DFT results

r²SCAN predicts that NaNbO$_3$ (sodium niobium oxide) (space group R3c) has a Bader partial charge averaged over Na sites of 0.89 e, a Bader partial charge averaged over Nb sites of 2.87 e and a Bader partial charge averaged over O sites of -1.25 e.
r²SCAN predicts that Pd$_5$Pt$_4$Al$_4$ (space group I4/m) has a Bader partial charge averaged over Pd sites of -0.78 e, a Bader partial charge averaged over Pt sites of -1.13 e and a Bader partial charge averaged over Al sites of 2.10 e.
r²SCAN gives cubic perovskite strontium stannate a Bader partial charge averaged over Sr sites of 1.64 e, a Bader partial charge averaged over Sn sites of 2.63 e and a Bader partial charge averaged over O sites of -1.43 e.
r²SCAN predicts that Sr$_6$N$_3$H$_2$Br (space group P$\bar{3}$m1) has a Bader partial charge averaged over Sr sites of 1.41 e, a Bader partial charge averaged over N sites of -2.00 e, a Bader partial charge averaged over H sites of -0.80 e and a Bader partial charge averaged over Br sites of -0.84 e.
r²SCAN predicts that RuAuZn (space group P4/nmm) has a Bader partial charge averaged over Ru sites of -0.14 e, a Bader partial charge averaged over Au sites of -0.26 e and a Bader partial charge averaged over Zn sites of 0.40 e.
r²SCAN gives AuGaAl (space group F$\bar{4}$3m) a Bader partial charge averaged over Au sites of -2.35 e, a Bader partial charge averaged over Ga sites of 0.47 e and a Bader partial charge averaged over Al sites of 1.87 e.
r²SCAN gives La$_2$Pt$_3$P (space group Fmmm) a Bader partial charge averaged over La sites of 1.72 e, a Bader partial charge averaged over Pt sites of -0.96 e and a Bader partial charge averaged over P sites of -0.56 e.
r²SCAN gives Na$_3$Cm$_2$(BO$_3$)$_3$ (space group Amm2) a Bader partial charge averaged over Na sites of 0.89 e, a mean net Bader charge per curium atom of 2.19 e, a Bader partial charge averaged over B sites of 2.39 e and a Bader partial charge averaged over O sites of -1.58 e.
r²SCAN predicts that NaEuTiNbO$_6$F (space group Imma) has a Bader partial charge averaged over Na sites of 0.90 e, a Bader partial charge averaged over Eu sites of 2.13 e, a Bader partial charge averaged over Ti sites of 2.39 e, a Bader partial charge averaged over Nb sites of 2.91 e, a Bader partial charge averaged over O sites of -1.25 e and a Bader partial charge averaged over F sites of -0.81 e.
r²SCAN gives Pt3Ag2Au (space group P-3m1) a Bader partial charge averaged over Pt sites of -0.18 e, a Bader partial charge averaged over Ag sites of 0.23 e and a Bader partial charge averaged over Au sites of 0.06 e.
r2SCAN+rVV10 gives C$_{30}$H$_{30}$CoF$_6$N$_6$O$_2$ (space group P$\bar{1}$) a Bader partial charge averaged over N sites of -1.31 e, a Bader partial charge averaged over H sites of 0.06 e, a Bader partial charge averaged over Co sites of 1.38 e, a Bader partial charge averaged over C sites of 0.38 e, a Bader partial charge averaged over O sites of -1.24 e and a Bader partial charge averaged over F sites of -0.68 e.
r²SCAN gives MnNb$_3$Se$_6$ (space group P6$_3$22) a Bader partial charge averaged over Mn sites of 1.17 e, a Bader partial charge averaged over Nb sites of 1.42 e and a Bader partial charge averaged over Se sites of -0.90 e.
r²SCAN gives Sc$_3$Rh$_2$Ga (space group P4/mmm) a Bader partial charge averaged over Sc sites of 1.53 e, a Bader partial charge averaged over Rh sites of -1.68 e and a Bader partial charge averaged over Ga sites of -1.24 e.
r²SCAN predicts that NaCaF$_3$ (space group Pnma) has a Bader partial charge averaged over Na sites of 0.91 e, a Bader partial charge averaged over Ca sites of 1.67 e and a Bader partial charge averaged over F sites of -0.86 e.
r²SCAN predicts that Fr$_2$PtF$_6$ (space group P$\bar{3}$m1) has a Bader partial charge averaged over Fr sites of 0.96 e, a Bader partial charge averaged over Pt sites of 2.00 e and a Bader partial charge averaged over F sites of -0.65 e.
r²SCAN predicts that Pd2Pt3Al3 (space group Immm) has a Bader partial charge averaged over Pd sites of -0.65 e, a Bader partial charge averaged over Pt sites of -1.69 e and a Bader partial charge averaged over Al sites of 2.12 e.